Formula  Symmetry  Method  Result  expt.
SbOCl  C2/m  r2SCAN+rVV10  energy above hull (E_hull) 53 meV/atom; cohesive energy (E_coh) 3.60 eV/atom; density ρ 3.97 g/cm^3; formation energy with SOC -1.274 eV/atom  SbOCl (P21/c): density 4.36 g/cm³ (single crystal, X-ray density from cell, X-ray diffraction); SbOCl (monoclinic, P21/c): formation enthalpy -1.31 eV/atom (298 K)
ScFePt6  P4/mmm  r2SCAN  fractional change in magnetic moment per fractional change in volume 0.54; bulk modulus B 232 GPa  -
Zr2NiRh  Amm2  r2SCAN  shortest Zr–Ni distance 2.71 Å; shortest Zr–Rh distance 2.72 Å  -
SrAu6Ge2  P4/mmm  r2SCAN  EFG tensor eigenvalue Vzz for Sr -1.99 ×10²¹ V/m²; EFG asymmetry parameter η at the Sr site 0.00; size of the Sr NMR quadrupolar coupling CQ 14.7 MHz; highest Sr NQR frequency 2.45 MHz; EFG tensor eigenvalue Vzz for Ge 5.57 ×10²¹ V/m²; EFG asymmetry parameter η at the Ge site 0.00  -
Sc3NiIn5  P-62m  r2SCAN  electronic DOS at the Fermi energy 0.36 per eV per atom  -
Fe3Pt5  Ibam  r2SCAN  PDOS(EF) of iron 3d orbitals per eV per atom of Fe 0.68; PDOS(EF) of platinum 5d orbitals per eV per atom of Pt 0.28  -
MnOs2O8  P-1  r2SCAN+rVV10  calculated band gap Eg 0.13 eV  -
Ca3SbP  R3c  r2SCAN+rVV10  number of electrons in occupied 5s states per Sb atom 1.8; occupied Sb 5s band centre relative to the VBM -8.01 eV; number of electrons in occupied 5p states per Sb atom 4.9; occupied Sb 5p band centre relative to the VBM -1.05 eV; number of electrons in occupied 3p states per P atom 5.0; occupied P 3p band centre relative to the VBM -1.53 eV  -
SrLa5Zn6  Cmmm  r2SCAN  spontaneous magnetization 0.031 T; electron spin polarisation at εF 8 %  -
Sr2MnRh3As4  P-4m2  r2SCAN  number of electrons in occupied 4p states per As atom 3.8; arsenic 4p band centre (filled states only, Fermi level at zero) -3.76 eV  -
MnAu7  Fm-3m  r2SCAN  formation energy -0.08 eV/atom  -
Mg6PdSb2  P-62m  r2SCAN  G-modulus 20.7 GPa; elastic modulus (E) 55.0 GPa; Poisson's ratio ν 0.33; density ρ 4.17 g/cm^3; bulk modulus B 53.1 GPa; Ranganathan–Ostoja-Starzewski anisotropy index 0.11  -